(110) face of germanium capped with hydrogen atoms, reaction SiH3CH3(g) + H* → SiH2CH3* + H2(g) (exchange with a surface group; the two bonds swap partners) at a surface Ge atom, 1.36 nm² cell by HSE06-D3(BJ)//r2SCAN+rVV10 (remark: not checked against measurements) → binding energy before reaction (negative if bound) -0.28 eV, energy change on going from the separated reactants to the separated products -0.40 eV, reaction energy from separated reactants to adsorbed products, before desorption -0.45 eV, desorption energy E_des (gaseous product) 0.05 eV
α-cristobalite SiO2(101) surface with 4.9 single silanol groups/nm², reaction O-SiMe(NMe2)2* + H2O → O-SiMe(NMe2)(OH)* + HNMe2 (co-reactant's ligand exchange; following O-H* + SiMe(NMe2)3 → O-SiMe(NMe2)2* + HNMe2; the grafted Si is bonded to one O of the surface), 1.63 nm² cell by HSE06-D3(BJ)//r2SCAN+rVV10 (remark: not checked against measurements) → initial-state adsorption energy ΔE_ads (negative if energetically favourable) -0.74 eV, final-state energy with the by-product desorbed, referenced to the isolated reactants -0.16 eV, final-state energy with the by-product desorbed, referenced to the isolated reactants (best site found) -0.57 eV
β-Si3N4(0001) terminated with 6.0 NH2 and 6.0 NH groups per nm², reaction N-InMe(NH2)* + NH3 → N-In(NH2)2* + CH4 (co-reactant's ligand exchange; following N-H* + InMe3 → N-InMe2* + CH4 and then N-InMe2* + NH3 → N-InMe(NH2)* + CH4; the grafted In is bonded to one N and two NH2 of the surface), 1.50 nm² cell by r2SCAN+rVV10 (remark: not checked against measurements) → initial-state adsorption energy ΔE_ads (negative if energetically favourable) -0.41 eV, final-state energy with the by-product desorbed, referenced to the isolated reactants -0.48 eV, reaction energy from isolated reactants to adsorbed products (before desorption) -0.65 eV, desorption energy of the gaseous byproduct 0.17 eV
2×1-reconstructed Si(001), otherwise H-terminated, reaction PCl3(g) → PCl2* + Cl* (dissociative adsorption) at neighbouring atoms of two dimers in one row (bare Si and bare Si), 2.36 nm² cell by ωB97M-V//r2SCAN+rVV10 (remark: not checked against measurements) → binding energy before reaction (negative if bound) -1.23 eV, reaction energy from separated reactants to product -3.76 eV